Formula  Space group  Case  Functional  Remark  Result
TiO2:Al (rutile, 2 Al_Ti + 1 V_O in 16 f.u.)  -  (101) film commensurately strained to a RuO2 substrate, minimum-energy configuration among those examined, P1, ideal rutile crystal axes, single domain, 0 K, all strains held constant  PBEsol  the same calculation in r2SCAN+rVV10 missed its lab check; the rutile cell can't hold a distortion that may lower it; for one orientation of the dopants; seems to include a switch that may be irreversible; the cell is polar, so this may be a frozen ferroelectric's response; undoped rutile TiO2 comes out much too soft  relative permittivity normal to the film between −1 and +1 MV/cm 223; through-thickness polarization induced by a 1 MV/cm field (polarity with the weaker response) 14.58 μC/cm²; stored energy density at an out-of-plane field of 1 MV/cm in the stiffer direction 5.47 J/cm³
amorphous SiO2 bearing 4.1 OH groups per square nanometer  -  N atom (in C12H33HfN4; bonded to 2 C and Hf; one of 3 alike) of reacted Hf(NEtMe)4 (turned into C12H33HfN4 (with H from the slab, on O)), surface coverage 0.69 nm⁻²  PBEsol ΔSCF on r2SCAN+rVV10 geometries  its lab check passed, but had no case like this; one small patch, and a learned potential made the glass; the surface is metastable, as it has a lower form; other products may be lower  EB(N 1s) (adsorbate-free surface E_vac = 0, calibrated to one experimental line) 402.29 eV
the aqueous cleavage of the In-As bond of In(OH)2(H2O)-AsH2 (a cluster model of InAs) by H2SO4  -  3 further explicit waters, etchant at 1 mol/L, its parts already together, a path on which the metal first binds the new group  PBE0-D3(BJ)/SMD//B3LYP-D4  this method missed its lab check; no saddle was found, so a constrained structure stands in for it; includes the metal's uptake of water; the metal may hold too few waters  TS4 Gibbs energy ΔG referenced to the separate reactants at 25 °C (In–As bond rupture) 0.9 kJ/mol
InGaZnO4 with an amorphous structure  -  O atom (bonded to 1 In, 1 Ga and 1 Zn; to 1 In, 2 Ga and 1 Zn without the defect; 3.74 Å from the defect) at interstitial H (charge -1; as a hydroxyl; nearest metals Zn at 2.4 Å, Ga at 2.5 Å, Ga at 2.7 Å, Zn at 2.9 Å and Zn at 2.9 Å)  r2SCAN  not checked against measurements; a learned potential made the glass; it may ionize in a larger cell; metals trap two of the electrons, and in HSE06 such forms are almost never as stable as charge +1; without the cell's charged background, about 0.2 eV higher per unit of positive charge; with the core hole its sign may differ  initial-state contribution to the O 1s binding energy shift from the average over O atoms in the defect-free film 0.10 eV; initial-state oxygen 1s core-electron binding energy minus that of the same atom without the defect -0.09 eV
reaction Ir(hfac)* → Ir(CF3C(O)CC(CF3)O)* + H* on Ir(111)  -  hfac: hexafluoroacetylacetonate  optB88-vdW//rev-vdW-DF2  the same calculation in rev-vdW-DF2 missed its lab check  transition-state energy relative to the adsorbed reactant 1.40 eV
perovskite-type SrTiO3/LaScO3 superlattice with (111) interfaces  -  3 cation planes alternating with 1, at zero stress, P1 space group, pseudo-cubic axes ordered a ≤ b ≤ c  PBEsol  not checked against measurements; the cell is polar, so this may be a frozen ferroelectric's response; omits the quantum motion that keeps real SrTiO3 non-polar  ionic polarization calculated from formal charges 8.8 μC/cm²
gas-phase protolysis CuCl + (CH3)2NNH2 → Cu(CH3N(CH3)NH) + HCl  -  -  collision-limit rate theory on ωB97M-V//ωB97X-D3(BJ)  this method missed its lab check on rates; no saddle was found, and the real rate may be far lower; the pair may be trapped as a complex  log10 k∞ at 100 °C (upper limit, k∞ in cm³ molecule⁻¹ s⁻¹) -27.2; log10 k∞ at 200 °C (upper limit, k∞ in cm³ molecule⁻¹ s⁻¹) -23.5; log10 k∞ at 300 °C (upper limit, k∞ in cm³ molecule⁻¹ s⁻¹) -21.1; log10 k∞ at 400 °C (upper limit, k∞ in cm³ molecule⁻¹ s⁻¹) -19.4
monoclinic HfO2  -  N substitutional on O (N(O)), at the O site with 3 Hf neighbors (average distance 2.08 Å), spin moment 1 μB in the +2 charge state and 0 μB in the +1 charge state, with the +2 charge state in a metastable structure  HSE06  one charge is never the lowest (negative U); such barriers missed their lab check, and real ones can be far lower  classical activation energy for electron capture at charge +2, from the CC diagram 1.65 eV; non-radiative electron-capture barrier by Marcus theory, starting from charge state +2 1.45 eV
In-Ga-Zn oxide (amorphous, 5:1:3 metal atomic ratio)  -  Zn atom (neighbours O at 1.88, 1.90 and 1.90 Å; nearest metal Zn at 2.90 Å; 2.54 Å from the defect) at an O vacancy (charge +2; the missing O was bonded to 2 In and 2 Zn; nearest metals In at 2.4 Å, Zn at 2.5 Å, Zn at 2.5 Å, In at 2.7 Å and Zn at 3.0 Å)  LAK on r2SCAN geometries  such values missed their lab check; a learned potential made the glass  C_Q(⁶⁷Zn) 57.2 MHz; asymmetry parameter of the nuclear quadrupole interaction 0.05
the gas-phase ligand exchange Cu(iPr-amd) + BH3 → CuH + BH2N(C(CH3)(NCH(CH3)2))(CH(CH3)2)  -  iPr-amd: N,N'-diisopropylacetamidinate  PBE0-D3(BJ)//ωB97X-D3(BJ)  not checked against measurements  singlet TS enthalpy at 298 K with respect to the isolated reactants (step 2 of 2) -233.2 kJ/mol
Si(001)-(2×1) with no spectator adsorbates around the reaction site  -  reaction Ge2H5* → GeH2* + GeH3* (decomposition of an adsorbed fragment; the group's GeH3 moves to a surface Si atom that is two bonds from its site, and its Ge atom bonds to a surface Si atom that is three or more bonds from its site) at the two atoms of one dimer (Si-Ge2H5 and Si-H), 2.36 nm² slab cell  r2SCAN+rVV10  not checked against measurements; other bonds change too; the surface rearranged as it relaxed  reaction energy -0.34 eV
clean AlAs(110)  -  neutral Zn atom on Al's site, 1.36 nm² cell  r2SCAN+rVV10  this method missed its lab check; may include the trapping of the dopant's carrier  E_seg(6→surface), negative = favourable -0.59 eV; total-energy difference E_2nd layer − E_6th layer -0.09 eV; segregation energy from the 6th to the 3rd atomic layer, negative if favorable -0.05 eV; ΔE(6→4), negative when favorable -0.01 eV
In-Ga-Zn oxide (amorphous, 1:2:1 metal atomic ratio)  -  metal with the most spin at an O vacancy holding one H (charge 0; with one electron trapped on metals)  HSE06 on r2SCAN geometries  not checked against measurements; a learned potential made the glass; this method's Ga and In couplings were 30 to 70% too small in two measured radicals; the isotropic part lacks core polarization; such forms are almost never the stable ones; some sites may ionize in a larger cell  isotropic ¹¹⁵In hyperfine coupling (mean over 8 sites where that is In) 5046 MHz; minimum isotropic ¹¹⁵In hyperfine coupling constant among 8 sites where that atom is In 2311 MHz; maximum isotropic ¹¹⁵In hyperfine coupling constant among 8 sites where that atom is In 8398 MHz; scatter (1σ) of the isotropic ¹¹⁵In hyperfine coupling (over 8 sites where that is In) 2559 MHz; isotropic ⁶⁹Ga hyperfine coupling (mean over 5 sites where that is Ga) 1554 MHz; isotropic ⁶⁹Ga hyperfine coupling (lowest of 5 sites where that is Ga) 1061 MHz
amorphous TiO2 surface bearing 4.1 OH groups per nm²  -  HfCl4 adsorbed on a full inhibitor layer of trimethoxy(propyl)silane (bound by Si(nPr)(OMe)3 + H* → SiC5H13O2* + CH4O; 2.0 per nm²), supercell area 1.46 nm², p_gas = 10 Pa  transition-state theory on ωB97M-V//r2SCAN+rVV10  not checked against measurements; it binds more strongly between the inhibitors; one patch of a glass that a learned potential made; with estimated vibrations  common logarithm of the fraction of sites occupied by the intact molecule at equilibrium at 250 °C, disregarding reactions 0.0
Si2CN4  Aea2  H substitutional on N (H(N)), substitutional site 8b, coordination number 1 with C ligands, mean bond length at the site 1.21 Å  r2SCAN  -  dNN(H–C) at q = +2 1.11 Å; displacement of H from the lattice site in charge state +2 1.47 Å; dNN(H–Si) at q = 0 1.45 Å; displacement of H from the lattice site in charge state 0 0.32 Å; dNN(H–C) at q = -2 1.10 Å; displacement of H from the lattice site in charge state -2 1.64 Å
Ag + Te system (two neutral atoms in free space)  -  collision treated classically, repulsive wall only, lowest state found, as a function of relative translational energy  scalar-relativistic Hartree-Fock  not checked against measurements  diffusion cross-section Q⁽¹⁾ at E = 100 eV 5.45 Å²; diffusion cross-section Q⁽¹⁾ at E = 300 eV 3.59 Å²; diffusion cross-section Q⁽¹⁾ at E = 1000 eV 2.02 Å²; diffusion cross-section Q⁽¹⁾ at E = 3000 eV 1.10 Å²
F⁻ formation from gaseous NbFCl4 by electron-induced ion-pair dissociation, leaving NbCl4⁺  -  -  ωB97M-V//ωB97X-D3(BJ)  not checked against measurements  0 K thermochemical threshold energy 9.00 eV
amorphous InGaO_x (In/Ga = 1/1)  -  O atom (bonded to 4 In; to 3 In and 1 Ga without the defect; 3.38 Å from the defect) at interstitial H (charge -1; as a hydroxyl; nearest metals Ga at 2.4 Å, In at 2.6 Å, In at 2.7 Å, Ga at 2.8 Å and Ga at 2.9 Å)  r2SCAN  not checked against measurements; a learned potential made the glass; the structure isn't a minimum in HSE06; metals trap two of the electrons, and in HSE06 such forms are almost never as stable as charge +1; includes a lasting rearrangement of the glass; without the cell's charged background, about 0.2 eV higher per unit of positive charge; with the core hole its sign may differ  initial-state contribution to the O 1s binding energy shift from the average over O atoms in the defect-free film -0.32 eV; initial-state oxygen 1s core-electron binding energy minus that of the same atom without the defect -0.05 eV
Gd-substituted wurtzite GaN (41.7% cation-site substitution)  -  cell and ions relaxed to zero stress, single Ga28Gd20N48 SQS cell  r2SCAN  not checked against measurements  lattice constant a 3.475 Å; lattice constant c 5.418 Å
Ge dangling bond (backed by two Si and one Ge) with added H near the interface of SiO2 on relaxed Si0.75Ge0.25(001)  -  d_int = 1.4 Å (in Si0.75Ge0.25, from interface #1)  HSE06  one site in one model; shallow levels aren't counted; a lower structure may be missing  equilibrium defect charge state across the full band gap of Si0.75Ge0.25 0.00 e
the aqueous conversion of [Sc(NH3)(OH)(H2O)4]²⁺ (octahedral, singlet) to [Sc(NH3)(OH)(H2O)5]²⁺ (capped octahedral, singlet)  -  balanced by liquid water  ωB97M-V/SMD//B3LYP-D4 with 12 explicit outer waters and a learned potential's vibrations  not checked against measurements; unsure by about 10 kJ/mol  standard Gibbs free energy change at 25 °C 8.0 kJ/mol
one Cu atom on free-standing monolayer GaSe with one Se vacancy in the upper face  -  -  rev-vdW-DF2 on r2SCAN+rVV10 geometries  not checked against measurements; leaving the opening costs more  trans-sheet penetration energy barrier measured from the deepest adsorption or binding site 1.28 eV
dangling bond on oxygen bridging two hafnium atoms, with hydrogen introduced, near the interface of an amorphous HfO2 film on a single layer of WSe2  -  1.2 Å into the a-HfO2 from interface 2  HSE06+D3(BJ)  one site in one model; a lower structure may be missing; not checked against measurements  binding energy (positive if bound) relative to interstitial H 5.3 Å into the amorphous HfO2 (Fermi level at the VBM of monolayer WSe2) 1.56 eV; binding energy (positive if bound) relative to interstitial H 5.3 Å into the amorphous HfO2 (Fermi level at mid-gap of monolayer WSe2) 1.56 eV; binding energy (positive if bound) relative to interstitial H 5.3 Å into the amorphous HfO2 (Fermi level at the CBM of monolayer WSe2) 1.13 eV
one Pt atom on suspended single-layer 1T-TiS2 with a closest-spaced pair of V_S, one per face  -  -  RPBE on r2SCAN+rVV10 geometries  not checked against measurements; the empty opening is metastable  trans-sheet penetration energy barrier measured from the as-landed position 0.87 eV
electron-induced breakup of a free AuBr3 molecule into structurally rearranged AuBr2⁺, a neutral bromine atom and 2 outgoing electrons  -  -  B2GP-PLYP-D3(BJ)//ωB97X-D3(BJ)  not checked against measurements; a ground state's spin is unsure  0 K thermochemical threshold energy 11.21 eV
Ti(cyclo[CCHCHCHCH]) adsorbed on Si-terminated C49-TiSi2(021) (axes a < c < b)  -  -  optB88-vdW//rev-vdW-DF2  the same calculation in rev-vdW-DF2 missed its lab check  energy of formation from Ti(s), CH4(g) and H2(g) 3.62 eV
ordered Hf0.5Zr0.5O2  Pc  Pt substitutional on Hf (Pt(Hf)), ordered alloy, lowest-energy configuration for each charge state  r2SCAN  not checked against measurements  P_min (q = 0), lowest principal value of the elastic dipole tensor Pij (P > 0 for expansion) -2.8 eV; second-largest principal component of the elastic dipole tensor for charge state 0 (positive if the defect expands the lattice) 1.9 eV; largest principal value of the elastic dipole tensor in charge state 0 (positive for lattice expansion) 8.5 eV
orthorhombic antipolar ZrO2 (space group No. 61, Pbca) containing silicon on 6.25% of its cation sites  -  lattice-matched to the polar phase's (111) plane under +1% biaxial strain, own minimum-energy orientation, cation disorder from a single Zr30Si2O64 SQS  PBEsol  not checked against measurements; the polar phase is strongly distorted  film energy relative to the polar orthorhombic phase (Pca2_1) film 38.6 meV per formula unit
intermediate in the aqueous cleavage of the Si-O bond of Si(CH3)2F-OSiH3 (a cluster model of a low-k organosilicate) by HF  -  3 further explicit waters, etchant at 1 mol/L, associative path; at this point: adduct  B3LYP-D4/C-PCM  -  r(Si–O_leaving) 1.708 Å
hexagonal La2O3  -  interstitial Ga diffusion, path: the lowest for long-range travel within one plane, charge +1  PBEsol  a rival form or path lies close; not checked against measurements  volume of migration, defined as +∂Em/∂p 16.3 Å3; ∂Em/∂ε_biax in the (001) plane, tensile strain positive -60 meV/%; min. dE_m/dε over orientations (uniaxial stress ∥ [100], tensile ε > 0) -44 meV/%; (∂Em/∂ε)_max over orientations, uniaxial stress along [100], tension positive 53 meV/%
bare (0001) face of ruthenium  -  reaction HfCp(NMe2)3 → C11H22HfN3* + H* (by C-H scission; HfCp(NMe2)3 = (cyclopentadienyl)tris(dimethylamido)hafnium) at a full inhibitor layer of N,N-dimethylaniline (bound by PhNMe2 → C8H10N* + ½ H2; 1.9 per nm²), supercell area 1.57 nm², p_gas = 10 Pa  transition-state theory on rev-vdW-DF2//r2SCAN+rVV10  not checked against measurements; with estimated vibrations  Arrhenius Ea of the reaction from the adsorbed state at 250 °C 1.21 eV; base-10 logarithm of the unimolecular rate constant from the adsorbed state in s⁻¹ at 250 °C -3.3; decadic logarithm of the reaction probability per incident molecule at 250 °C -17.0
gas-phase reaction Cr(CO)6 → Cr(CO)5 + CO  -  -  CCSD(T)//PBE0-D3(BJ)  -  BDE at 298 K 177.6 kJ/mol